Computed values

compound & system & functional & remark & result \\
\hline
POF$_3$* → PF$_2$O* + F* on Mo(110) & - & optB88-vdW//rev-vdW-DF2 & not checked against measurements & energy change of the surface reaction, each species adsorbed on its own -1.51 eV \\
reaction Ir(acac)(CO)2* → Ir(acac)(CO)* + CO* on Ir(111) & acac: acetylacetonate & rev-vdW-DF2 & this method puts whole depositions too far uphill & energy change of the surface reaction, each species adsorbed on its own -0.07 eV \\
Mo(NH)(OH)* → Mo(OH)* + NH* on the Mo/N-terminated β-Mo$_2$N(001) surface & - & r2SCAN+rVV10//rev-vdW-DF2 & this method puts whole depositions too far uphill & energy change of the surface reaction, each species adsorbed on its own 0.89 eV \\
dissociation of surface-bound cyclo[CH(SiCl$_3$)CHCHCHCH] into cyclo[CH(SiCl$_2$)CHCHCHCH]* and Cl* on NbSi$_2$(10$\bar{1}$2) terminated by Si & - & RPBE//rev-vdW-DF2 & not checked against measurements & energy change of the surface reaction, each species adsorbed on its own -0.19 eV \\
a-InGaZnO$_4$ slab with 6.9 surface OH per nm² & reaction HfCl4 → HfCl3* + Cl*, in-plane cell area 1.16 nm² & optB88-vdW//r2SCAN+rVV10 & not checked against measurements; one patch of a glass that a learned potential made; other bonds change too; the slab has a lower form & adsorbed-product state energy with respect to the isolated reactants (with annealing of the surface) -3.01 eV \\
BH$_2$* → BH* + H* on Ru(10$\bar{1}$1) & - & rev-vdW-DF2 & not checked against measurements & energy change of the surface reaction, each species adsorbed on its own -0.40 eV \\
the reaction SiF3CH3* → SiF2CH3* + F* on Si-terminated tetragonal MoSi2(112) precovered with 14.5 F per nm² & 1.24 nm² cell & r2SCAN+rVV10//rev-vdW-DF2 & not checked against measurements; the surface itself rearranges; the layer rearranges into a lower form than its reference; an adsorbed state may be short-lived; the layer rearranges into a higher form than its reference, and a lower one may exist; the layer has a lower arrangement that the search missed; may include a further rebuilding of the surface & energy change of the surface reaction, each species adsorbed on its own 1.07 eV \\
breakdown of RhH(PF$_3$)$_3$ already adsorbed on Al/Rh-terminated RhAl(110) into RhH(PF$_3$)$_2$* and PF$_3$* & - & RPBE//rev-vdW-DF2 & this method puts whole depositions too far uphill & energy change of the surface reaction, each species adsorbed on its own -0.88 eV \\
clean W(110) surface & reaction Ta(NtBu)(NMe2)3 → C10H26N4Ta* + H* (by C-H scission; Ta(NtBu)(NMe2)3 = (tert-butylimido)tris(dimethylamido)tantalum), in-plane cell area 1.13 nm² & rev-vdW-DF2//r2SCAN+rVV10 & not checked against measurements & adsorbed-product state energy with respect to the isolated reactants (with annealing of the surface) -5.08 eV \\
SiF$_2$I* → SiF$_2$* + I* on the Si-terminated tetragonal WSi$_2$(112) surface & - & rev-vdW-DF2 & not checked against measurements & energy change of the surface reaction, each species adsorbed on its own -0.38 eV \\
*CH$_4$ → *CH$_3$ + *H on the Co/Si-terminated CoSi(100) facet & - & RPBE//rev-vdW-DF2 & not checked against measurements & energy change of the surface reaction, each species adsorbed on its own 0.34 eV \\
amorphous SiBCN (hydrogen content 8 at.%, cell composition Si$_{28}$B$_{24}$N$_{54}$C$_8$H$_{10}$) & reaction Si-N + HF → Si-F + H-N of one molecule with one Si-N bond, min. found across such bonds & r2SCAN on r2SCAN+rVV10 geometries & the same calculation in r2SCAN+rVV10 missed its lab check on reaction energies; the glass is a bond-switching model; this glass's gap and easiest reactions may be those of defects & energy of reaction from the separated gas molecule and glass, negative when energetically favored -2.90 eV \\
reaction Ti(CH3)2Cp2* + H* → Ti(CH3)Cp2* + CH4* on Si-terminated C54-TiSi2(111) & - & rev-vdW-DF2 & this method puts whole depositions too far uphill & energy change of the surface reaction, each species adsorbed on its own -0.98 eV \\
the reaction TiCp(NH)* + H* → Ti(NH)* + CpH* on N/Ti-terminated TiN(100) & - & r2SCAN+rVV10//rev-vdW-DF2 & this method puts whole depositions too far uphill & energy change of the surface reaction, each species adsorbed on its own 2.66 eV \\
amorphous Si3N4 with 4.3 NH2 and 4.3 NH per nm² & reaction N-H* + Ru(EtCp)2 → N-Ru(EtCp)* + EtCpH (Ru(EtCp)2 = bis(ethylcyclopentadienyl)ruthenium) at a full inhibitor layer of butylamine (bound by BuNH2 → C4H11N*; 1.7 per nm²), less one molecule per cell,, 1.16 nm² cell & HSE06-D3(BJ)//r2SCAN+rVV10 & not checked against measurements; its edge-sharing tetrahedra may be unusually reactive; one patch of a glass that a learned potential made; the slab has a lower form & adsorbed-product state energy with respect to the isolated reactants 1.38 eV \\
reaction C2H6* → 2 CH3* on Al-terminated θ-CuAl2(001) & - & rev-vdW-DF2 & not checked against measurements & energy change of the surface reaction, each species adsorbed on its own -0.13 eV \\
amorphous SiOCN (hydrogen content 11 at.%, cell composition Si$_{40}$O$_{40}$N$_{18}$C$_{10}$H$_{14}$) & reaction Si-N + HCl → Si-Cl + H-N of one molecule with one Si-N bond, a 1.74 Å bond chosen as representative, with 3 O and 1 N on the attacked Si and 1 H and 2 Si on the leaving N, whose other bonds make 107° and 139° with it & rev-vdW-DF2 on r2SCAN+rVV10 geometries & the same calculation in r2SCAN+rVV10 missed its lab check on reaction energies; the glass is a bond-switching model; the attacked bond doesn't fully break & energy of reaction from the separated gas molecule and glass, negative when energetically favored 0.79 eV \\
SiH$_2$Cl$_2$* dissociation to SiHCl$_2$* + H* on Si-terminated PtSi(011) (cell axes ordered b < a < c) & - & r2SCAN+rVV10//rev-vdW-DF2 & not checked against measurements & energy change of the surface reaction, each species adsorbed on its own -1.60 eV \\
disordered RuO$_2$/Ru(0001) with 3.8 OH nm⁻², a stand-in for ruthenium's native oxide & reaction O-H* + HfCl4 → O-HfCl3* + HCl at a full inhibitor layer of acetic acid (bound by AcOH + OH* → C2H3O2* + H2O; 3.8 per nm²), less one molecule per cell,, in-plane cell area 1.57 nm² & rev-vdW-DF2//r2SCAN+rVV10 & not checked against measurements; its electronic state is in doubt; one patch of a glass that a learned potential made; other bonds change too; the reference layer relaxed to a lower form & reaction energy including product desorption, relative to the separated reactants -1.00 eV \\
dissociation of adsorbed Ti(N(CH$_3$)$_2$)3 into adsorbed Ti(N(CH$_3$)$_2$)2 and N(CH$_3$)$_2$ on Al-terminated Al$_3$Ti(110) & - & rev-vdW-DF2 & this method puts whole depositions too far uphill & energy change of the surface reaction, each species adsorbed on its own -0.11 eV \\
hydroxylated monoclinic HfO2(001), with 7.6 bridging OH per nm² & reaction O-H* + O-Hf(NMe2)3* → (O)2Hf(NMe2)2* + HNMe2 (later ligand exchange; following O-H* + Hf(NMe2)4 → O-Hf(NMe2)3* + HNMe2; the grafted Hf is bonded to two O and one OH of the surface), 1.06 nm² cell & HSE06-D3(BJ)//r2SCAN+rVV10 & not checked against measurements & net reaction energy to the desorbed, separated products 0.52 eV; surface reaction energy excluding product desorption -0.74 eV; energy needed to release the adsorbed product into the gas phase 1.25 eV \\
Al(CH$_3$CH(CH$_2$)CH$_3$)3F* → Al(CH$_3$CH(CH$_2$)CH$_3$)3* + F* on the Al-terminated γ-TiAl(110) surface & - & RPBE//rev-vdW-DF2 & this method puts whole depositions too far uphill & energy change of the surface reaction, each species adsorbed on its own 0.81 eV \\
CH$_3$C(CH)NH$_2$* → CH$_3$C(C)NH$_2$* + H* on Rh(111) & - & RPBE//rev-vdW-DF2 & not checked against measurements & energy change of the surface reaction, each species adsorbed on its own -0.14 eV \\
C$_2$H$_4$* dissociation to CH$_2$CH* and H* on the Al/Ni-terminated NiAl(110) surface at a preadsorbed Al(CH$_3$) coverage of 6.4 nm⁻² & slab cell with a surface area of 0.94 nm² & optB88-vdW//rev-vdW-DF2 & not checked against measurements; the layer rearranges into a higher form than its reference, and a lower one may exist & energy change of the surface reaction, each species adsorbed on its own 0.88 eV \\
the reaction CH3C(CH)CH* → CH3C(C)CH* + H* on N-terminated ε-TaN(10-11) & - & RPBE//rev-vdW-DF2 & not checked against measurements & energy change of the surface reaction, each species adsorbed on its own -0.11 eV \\
wurtzite CoO(0001) with 5.7 bridging OH per nm² (a model of cobalt's native oxide) & reaction [C4H9S]* + MoCl5 → Cl* + [C4H9S]MoCl4 at a full inhibitor layer of butanethiol (bound by BuSH + OH* → C4H9S* + H2O; 5.7 per nm²), 1.40 nm² cell & rev-vdW-DF2//r2SCAN+rVV10 & not checked against measurements; in the adsorbed product the ligand only bridges to the surface; its electronic state is in doubt; other bonds change too; this method nearly closes the oxide's gap & adsorbed-product state energy with respect to the isolated reactants 1.18 eV \\
reaction CH3CH2CH2C* → CH3CH2CHC* + H* on Si-terminated ZrSi2(021) (axes c < a < b) & - & optB88-vdW//rev-vdW-DF2 & not checked against measurements & energy change of the surface reaction, each species adsorbed on its own 0.05 eV \\
a-SiO$_2$ slab with 4.1 surface OH per nm² & reaction O-H* + MoO2Cl2 → O-MoO2Cl* + HCl at a full inhibitor layer of (3-aminopropyl)triethoxysilane (bound by APTES + H* → SiC7H18NO2* + C2H6O; 1.4 per nm²), in-plane cell area 1.45 nm² & ωB97M-V//r2SCAN+rVV10 & not checked against measurements; one patch of a glass that a learned potential made; the slab has a lower form & adsorbed-product state energy with respect to the isolated reactants -0.16 eV \\
a-Ta$_2$O$_5$ slab with 4.7 surface OH per nm² & reaction [C2H5O]* + Ru(tmm)(CO)3 → [C2H5O]Ru(tmm)(CO)2* + CO (Ru(tmm)(CO)3 = tricarbonyl(trimethylenemethane)ruthenium) at a full inhibitor layer of ethanol (bound by EtOH + OH* → C2H5O* + H2O; 4.7 per nm²), less one molecule per cell,, in-plane cell area 1.27 nm² & r2SCAN+rVV10 & not checked against measurements; one patch of a glass that a learned potential made; the slab has a lower form & adsorbed-product state energy with respect to the isolated reactants 0.85 eV; reaction energy including product desorption, relative to the separated reactants 1.00 eV \\
reaction Hf(N(CH3)2)2(NH2)* → Hf(N(CH3)2)2(NH)* + H* on Hf/N-terminated HfN(100) & - & rev-vdW-DF2 & this method puts whole depositions too far uphill; the program warned about an electronic state & energy change of the surface reaction, each species adsorbed on its own -0.58 eV \\
reaction TiBr4* + SiI3* → TiBr3* + SiBrI3* on Si-terminated TiSi(210) (axes b < c < a) & - & r2SCAN+rVV10//rev-vdW-DF2 & this method puts whole depositions too far uphill; an adsorbate has partly split & energy change of the surface reaction, each species adsorbed on its own 0.30 eV \\
splitting of surface-bound Al(N(CH$_3$)$_2$)F into adsorbed Al(N(CH$_3$)$_2$) and one fluorine adatom on an Al$_3$Ta(110) slab terminated by aluminum & - & rev-vdW-DF2 & this method puts whole depositions too far uphill & energy change of the surface reaction, each species adsorbed on its own 0.79 eV \\